the reaction CH4* → CH3* + H* on Al-terminated θ-CuAl2(001)
functional: RPBE//rev-vdW-DF2
activation barrier from the adsorbed reactant: 1.61 eV
energy of the transition state relative to the gas-phase reactant: 1.65 eV

SiO2-capped Si0.75Ge0.25(001) pseudomorphically strained to silicon, interstitial H (charge +1; 1.0 Å into the Si0.75Ge0.25 from the interface; nearest its centre are H at 0.0 Å, Si at 1.6 Å and Si at 1.6 Å) in a stack
functional: PBEsol on HSE06 geometries
remark: atoms' shifts narrowly missed their lab check; one small model of the interface; the alloy is an ordered stand-in
initial-state Si 2p binding-energy shift caused by the defect (mean over 2 atoms 1.6 Å from the defect's centre): 1.05 eV
initial-state O 1s binding-energy shift caused by the defect (one atom 2.4 Å from the defect's centre): 0.81 eV
initial-state O 1s binding-energy shift caused by the defect (one atom 2.5 Å from the defect's centre): 0.81 eV
initial-state Si 2p binding-energy shift caused by the defect (one atom 3.1 Å from the defect's centre): 0.36 eV
initial-state Si 2p binding-energy shift caused by the defect (one atom 3.2 Å from the defect's centre, the lower in value of 2 sorts there): 0.33 eV
initial-state Si 2p binding-energy shift caused by the defect (one atom 3.2 Å from the defect's centre, the higher in value of 2 sorts there): 0.59 eV

HfF4(100) facet, reaction Hf(NMe2)4* → Hf vacancy + Hf(NMe2)4(g) at a top Hf atom (originally bonded to 6 F), A = 1.52 nm² per surface cell
functional: ωB97M-V//r²SCAN+rVV10
remark: not checked against measurements
desorption energy of the etch product: 3.90 eV

Al(CH2CHCH2)Cl2* dissociation into AlCl2* and CH2CHCH2* on the Al/Ni-terminated NiAl(110) surface
functional: optB88-vdW//rev-vdW-DF2
remark: this method puts whole depositions too far uphill
reaction energy (each species adsorbed separately): 0.26 eV

hydroxylated α-cristobalite SiO2(101) (single silanols, 4.9 OH/nm²), Hf atom (in C9H23HfN2O; bonded to O and 2 N, and to 2 O of the surface) of the adsorbed product of the step O-Hf(NEtMe)3* + iPrOH → O-Hf(NEtMe)2(OiPr)* + HNEtMe (earlier: Hf(NEtMe)4 binds at O-H and loses NEtMe as HNEtMe), at a coverage of 0.61/nm²
functional: r²SCAN ΔSCF on r²SCAN+rVV10 geometries
remark: its lab check passed, but had no case like this; its calibration, in a metal, may not carry over; the product may have lower forms; less sure for a transition metal in a compound
core-level Hf 4f7/2 binding energy (from the vacuum level of the adsorbate-free surface, calibrated to one measured line): 21.10 eV

gas-phase reaction Fe(C4H6)(CO)3 → Fe(C4H6)(CO)2 + CO, C4H6: butadiene
functional: PBE0-D3(BJ)
remark: this method missed its lab check; a ground state's spin is unsure
bond dissociation enthalpy at 298 K: 174.0 kJ/mol
reaction entropy at 298 K and 1 bar: 184 J/(mol K)

InGaZnO4 (P2/m, #10), Si at the Ga position next to a native O interstitial, cation-ordered structure, lowest-energy configuration for each charge state
functional: HSE06
remark: the pair may not be bound; the supercell may bias an open shell's anisotropy; not checked against measurements
change in formation energy at a hydrostatic volume change of -1.5% (charge +2, Fermi level at the valence band top): 179 meV
change in formation energy at a hydrostatic volume change of +1.5% (charge +2, Fermi level at the valence band top): -175 meV
change in formation energy at -2% biaxial strain in the (001) plane (charge +2, Fermi level at the valence band top): -398 meV
change in formation energy at +2% biaxial strain in the (001) plane (charge +2, Fermi level at the valence band top): 305 meV
change in formation energy at -1% strain under uniaxial stress along [100] (charge +2, Fermi level at the valence band top): -18 meV
change in formation energy at +1% strain under uniaxial stress along [100] (charge +2, Fermi level at the valence band top): 14 meV

Si₂Ge≡Ge• centre near the SiO2/relaxed Si0.25Ge0.75(001) interface, 0.9 Å into the Si0.25Ge0.75 from interface 1, total charge +1, reaction: Ge-H + H on an anion → bare Ge + H2
functional: HSE06 + transition-state theory with a kT/h prefactor
remark: one path at one site in one model; the reactants have a lower arrangement; this method missed its lab check
log10 of the zero-point-corrected forward rate per second (at 125 °C): 10.5
log10 of the zero-point-corrected forward rate per second (at 400 °C): 11.7

(31-40) 180° domain wall in wurtzite CuI, stepped IDB* (a kink each 3½ cells), propagating through movement of those kinks, under +3% c-plane biaxial strain
functional: HSE06 on r²SCAN+rVV10 geometries
remark: not checked against measurements; small changes of the gap are unreliable
calculated band gap (of a single domain, on the supercell's k-mesh): 2.6 eV
calculated band gap (with the walls, on the supercell's k-mesh): 2.6 eV
valence band edge relative to a single domain's: -0.02 eV
conduction band edge relative to a single domain's: -0.06 eV

gaseous Mo(NtBu)2Br⁻, singlet, anion of: bromobis(tert-butylimido)molybdenum
functional: ωB97M-V//ωB97X-D3(BJ)
electronic energy of the triplet relative to the singlet: 0.18 eV

interstitial C at the coincidence interface of Si-terminated CoSi2(111) with bcc Ta(110), one solute atom per 1.22 nm², with Ta strained 0.5% and -1.5% to fit a 5:8 surface-cell match at 24.7° rotation
functional: RPBE
remark: the same calculation in r2SCAN missed its lab check; an idealized interface, with no sites tried inside the Ta; the conductor would break within itself first
Rice-Wang change in the work of separation per solute atom (negative if embrittling) (solute on the Ta fracture surface): -0.68 eV

In–N bond cleavage in In(OH)2(H2O)-NHIn(OH)2(H2O) (a cluster model of InN) by HF2⁻ in aqueous solution, extra explicit waters: 3, etchant: 1 M, path: new group binds to the metal first
functional: ωB97M-V/SMD//B3LYP-D4
remark: this method missed its lab check; includes the metal's uptake of water; the metal may hold too few waters; forms with a further bridge, which can be much lower, were left out
Gibbs energy of the product complex relative to the separated reactants (25 °C): -47.8 kJ/mol

silicon (100)-(2×1) with a single hydrogen on each dimer atom, etch step (*Si)2(*SiH)SiF + HF(g) → (*Si)(*SiH)SiF2 + *SiH (HF breaking the Si-Si back bond), A = 1.18 nm² per surface cell
functional: transition-state theory on ωB97M-V//r²SCAN+rVV10
remark: r2SCAN+rVV10 missed its lab check on barriers
log10 of the rate of crossing the barrier in s⁻¹ (from the gas at 1 Torr, per free site, 25 °C): -19.5
log10 of the rate of crossing the barrier in s⁻¹ (from the gas at 1 Torr, per free site, 250 °C): -9.8
log10 of the rate of crossing the barrier in s⁻¹ (from the gas at 1 Torr, per free site, 600 °C): -4.5
log10 of the rate constant of crossing the barrier in s⁻¹ (from the adsorbed state, 25 °C): -15.6
log10 of the rate constant of crossing the barrier in s⁻¹ (from the adsorbed state, 250 °C): -3.6
log10 of the rate constant of crossing the barrier in s⁻¹ (from the adsorbed state, 600 °C): 2.8

crystalline Ti(C5H5)Cl3, 2 formula units per primitive cell of the P21/m molecular crystal
functional: PBE0-D4//rev-vdW-DF2
remark: the same calculation in rev-vdW-DF2 missed its lab check on differences between like compounds
static sublimation energy (no vibrations): 82.8 kJ/mol
sublimation enthalpy at 298 K: 77.2 kJ/mol
D4 dispersion part of the static sublimation energy: 72.1 kJ/mol

gas-phase reaction HfCp2Cl2 + SiH3OH → Hf(OSiH3)CpCl2 + CpH, second reactant: a molecular model of a lone silanol, in its smallest model; surface modeled: silica
functional: PBE0-D3(BJ)//ωB97X-D3(BJ)
remark: not checked against measurements
reaction enthalpy at 298 K: -12.1 kJ/mol

interstitial O in a TiN(001)/a-HfO2/TiN(001) stack, 6.3 Å from the outermost electrode plane at interface 1, in a-HfO2, 8.6×10¹³ cm⁻²
functional: HSE06
remark: one site in one model; includes a wider rearrangement of the stack; a lone defect's would differ; only one void was searched; not checked against measurements
formation energy at the electrode's Fermi level (against O2 molecules): -3.78 eV

amorphous Al2O3 with 7.2×10¹⁴ OH/cm², reaction [C6H4N3]* + MoO2Cl2 → Cl* + [C6H4N3]MoO2Cl at a full inhibitor layer of benzotriazole (bound by benzotriazole + OH* → C6H4N3* + H2O; 3.6 per nm²), less one molecule per cell,, in-plane cell area 1.11 nm², pressure of the gas 10 Pa
functional: transition-state theory on r²SCAN+rVV10
remark: not checked against measurements; from a constrained structure, not a true saddle; one patch of a glass that a learned potential made; the slab has a lower form; with estimated vibrations
log10 of the net rate per site in s⁻¹, ignoring competing reactions (250 °C): -6.7
log10 of the net rate per site in s⁻¹, ignoring competing reactions (400 °C): -5.5
log10 of the net rate per site in s⁻¹, ignoring competing reactions (550 °C): -4.7

Y-substituted polar orthorhombic ZrO2 with Y on 6.25% of cation sites and 1.56% of the O sites vacant to compensate it, (111) film, equibiaxial strain -1%, one SQS realization, cell contents Zr30Y2O63
functional: r2SCAN
remark: not checked against measurements
lattice constant a: 5.267 Å
lattice constant b: 5.071 Å
lattice constant c: 5.118 Å

chlorine-terminated m-HfO2(-111) with a Cl surface density of 9.2 nm⁻², reaction Hf(Me2amd)2* + 2 Cl* → Hf vacancy + HfCl2(Me2amd)2(g) (Me2amd = N,N'-dimethylacetamidinate) at a top Hf atom (originally bonded to 4 O and 3 Cl), A = 1.31 nm² per surface cell
functional: HSE06-D3(BJ)//r²SCAN+rVV10
remark: not checked against measurements; includes the strain of a crowded layer; may include a rearrangement of the surface
desorption energy of the etch product: 2.37 eV

gas-phase reaction Fe(dmae)3 → Fe(dmae)2 + dmae, dmae: 2-dimethylaminoethoxo
functional: a collision-limit estimate on PBE0-D3(BJ)
remark: not checked against measurements; a ground state's spin is unsure
log10 of an upper bound on the high-pressure rate constant in s⁻¹ (200 °C): -6.0
log10 of an upper bound on the high-pressure rate constant in s⁻¹ (300 °C): -1.2
log10 of an upper bound on the high-pressure rate constant in s⁻¹ (400 °C): 2.1

dissociation of adsorbed H2 into 2 adsorbed H atoms on Mo(110) at a Cl precoverage of 8.9 nm⁻², lateral cell area: 1.12 nm²
functional: harmonic transition-state theory on optB88-vdW//rev-vdW-DF2
remark: the same calculation in rev-vdW-DF2 missed its lab check on clean surfaces' barriers; the layer rearranges into a higher form than its reference, and a lower one may exist
log10 of the backward rate constant in s⁻¹ (300 °C, per site at unit coverages): 5.8

interstitial H near the interface of pseudomorphic Si0.5Ge0.5 on Si(001), 6.8 Å into the Si from interface 1, bonded to 2 Si at charge +1, bonded to 1 Si at charge -1
functional: HSE06
remark: one site in one model; this method missed its lab check
transition level above valence band of Si0.5Ge0.5 (+1/-1): 0.26 eV
transition level below conduction band of Si0.5Ge0.5 (+1/-1): 0.47 eV
transition level above valence band of Si (+1/-1): 0.77 eV
transition level below conduction band of Si (+1/-1): 0.35 eV

amorphous indium gallium zinc oxide with an atomic ratio of In:Ga:Zn = 1:2:1, H atom (neighbours Ga at 1.53 Å (which has 3 O); nearest O at 2.55 and 2.60 Å) at an O vacancy holding one H (charge -1; as H on metal; the missing O was bonded to 1 In, 2 Ga and 1 Zn; nearest metals Ga at 1.6 Å, In at 1.8 Å, Ga at 2.1 Å, Zn at 2.6 Å and Zn at 3.6 Å)
functional: LAK on r²SCAN geometries
remark: such values missed their lab check, which had only other elements; a learned potential made the glass; metals trap two of the electrons, and in HSE06 such forms are almost never as stable as charge +1
quadrupole coupling C_Q of ²H: 0.085 MHz
field-gradient asymmetry η: 0.02

initially clean bixbyite In2O3(111) after adsorption of 6.8 HBr/nm², A = 1.78 nm² per surface cell
functional: HSE06//r²SCAN+rVV10
remark: a rebuilt layer, which a real surface needn't reach
shift of the vacuum level from the unmodified surface (against the potential deep in the slab): 1.66 eV

freestanding (010)-oriented ZrO2 thin film 6 cation layers thick, cut from the ferroelectric orthorhombic Pca2_1 phase, clean slab at -1.5% equibiaxial strain, polar axis along [001]
functional: HSE06 on r²SCAN+rVV10 geometries
remark: not checked against measurements
surface energy (mean of both faces, relative to the equally strained crystal): 1.8 J/m2
energy relative to the bulk monoclinic (P21/c) phase without strain: 570.4 meV per cation
energy of the equally strained crystal that it was cut from relative to the bulk monoclinic (P21/c) phase without strain: 79.7 meV per cation
magnitude of the difference between its faces' vacuum levels: 0.00 eV

second transition state in the aqueous cleavage of the Si-Si bond of SiH2(OH)-Si(SiH3)(GeH3)2 (a cluster model of SiGe) by HF2⁻, 3 further explicit waters, etchant at 1 mol/L, associative path; at this point: Si-Si breaks
functional: ωB97M-V/SMD//B3LYP-D4
Si-Si Wiberg bond order (bond to the leaving group): 0.56
intrinsic atomic orbital charge on the central Si: 1.20 e
intrinsic atomic orbital charge on the leaving Si: -0.27 e

the gas-phase reaction In(NEtMe)3 → In(NEtMe)2 + NEtMe
functional: ωB97M(2)//PBE0-D3(BJ)
remark: not checked against measurements
bond dissociation enthalpy at 298 K: 238.7 kJ/mol

hexagonal La2O3, N at the O position next to a La vacancy, charge state +2, at the O site coordinated by 4 La at 2.37–2.45 Å
functional: r2SCAN
remark: such values missed their lab check
initial-state O 1s binding-energy shift from the perfect crystal (one atom 1.6 Å from the defect's centre): 3.81 eV
initial-state O 1s binding-energy shift from the perfect crystal (one atom 2.0 Å from the defect's centre): 3.93 eV
initial-state O 1s binding-energy shift from the perfect crystal (one atom 3.0 Å from the defect's centre): -0.14 eV
initial-state O 1s binding-energy shift from the perfect crystal (one atom 3.1 Å from the defect's centre): -0.27 eV
initial-state O 1s binding-energy shift from the perfect crystal (one atom 3.3 Å from the defect's centre): -0.08 eV
initial-state O 1s binding-energy shift from the perfect crystal (one atom 3.4 Å from the defect's centre): 0.29 eV

OH-covered wurtzite ZnO(0001) with 5.6 bridging OH groups per nm², reaction O-ZnEt* + H2O → O-Zn(OH)* + C2H6 (co-reactant's ligand exchange; following O-H* + ZnEt2 → O-ZnEt* + C2H6; the grafted Zn is bonded to one O and one OH of the surface), lateral cell area of 1.08 nm²
functional: transition-state theory on rev-vdW-DF2//r²SCAN+rVV10
remark: r2SCAN+rVV10 missed its lab check on barriers; the barrier may be largely the molecule's release from another site; the polar slab has an unscreened field
log10 of the rate of crossing the barrier in s⁻¹ (from the gas at 1 Torr, per free site, 200 °C): 1.3
log10 of the rate of crossing the barrier in s⁻¹ (from the gas at 1 Torr, per free site, 300 °C): 1.1
log10 of the rate of crossing the barrier in s⁻¹ (from the gas at 1 Torr, per free site, 400 °C): 1.0
log10 of the rate constant of crossing the barrier in s⁻¹ (from the adsorbed state, 100 °C): -0.5
log10 of the rate constant of crossing the barrier in s⁻¹ (from the adsorbed state, 200 °C): 2.3
log10 of the rate constant of crossing the barrier in s⁻¹ (from the adsorbed state, 300 °C): 4.0

wurtzite Al0.67Sc0.33N alloyed with Ti at 4.17% of the metal sites and C at 4.17% of the non-metal sites, zero stress, one Al30Sc16Ti2C2N46 special quasirandom structure (SQS), single-domain
functional: r2SCAN
remark: not checked against measurements
piezoelectric constant e33: 2.58 C/m²
piezoelectric constant e31: -0.71 C/m²
piezoelectric constant e15: -0.20 C/m²
piezoelectric constant e31,f of a clamped film: -2.38 C/m²

SiGe:Ga (F-43m, N_Ga = 3.7×10²⁰ cm⁻³, 1.56% of Ge sites), ordered alloy phase, periodic dopants in the neutral charge state, undoped r2SCAN lattice vectors, spin-orbit effects omitted
functional: r2SCAN
remark: not checked against measurements
band velocity relative to the undoped band's (corrected for the array's band folding, at the Fermi surface): 0.99
spectral weight kept by the unfolded band (at the Fermi surface): 95 %
share of the band on Ga (at the Fermi surface): 2.7 %
share of the band on the replaced atom before doping (at the Fermi surface): 0.9 %

Rh substituting for Pd in freestanding pentagonal-structured monolayer PdS2
functional: rev-vdW-DF2
remark: such values missed their lab check
transition level above valence band (+1/0): -0.35 eV
transition level below conduction band (+1/0): 1.65 eV
transition level relative to the vacuum level (+1/0): -6.13 eV
transition level above valence band (0/-1): 0.97 eV
transition level below conduction band (0/-1): 0.33 eV
transition level relative to the vacuum level (0/-1): -4.81 eV